Computed values

Q: What does DFT-PBEsol give for cubic MgInBi [F-43m, #216]?
A: The bulk elastic modulus is 40 GPa.